DFT results

a-InGaZnO$_{4}$ at a low density of 5.24 g/cm³, Zn atom (bonded to 4 O and 1 H; to 4 O without the defect; 1.90 Å from the defect) at an O vacancy holding one H (charge +1; as H on metal; the missing O was bonded to 2 In, 1 Ga and 1 Zn; nearest metals Ga at 1.8 Å, Zn at 2.0 Å, In at 2.5 Å, In at 3.1 Å and In at 3.7 Å) / LAK on r2SCAN geometries (remark: such values missed their lab check; a learned potential made the glass) / quadrupole coupling C_Q of ⁶⁷Zn: 34.6 MHz